First-principles data

- Ta$_6$Cr$_5$Mn(0 0 1) in Immm, 13.0 Å thick: r²SCAN specific surface energy 3.1 J m⁻²
- SrCrO4 in I41/a, (001) surface, 6.1 Å film: PBEsol specific surface energy 0.4 J m⁻²
- RhCo$_4$Al$_5$(1 0 1) in P4/mmm, 11.2 Å thick: PBEsol specific surface energy 2.9 J m⁻²
- YbZnSn(11-20) in P6$_3$mc, 9.2 Å thick: PET-OMat-S (machine-learned potential) specific surface energy 0.7 J m⁻²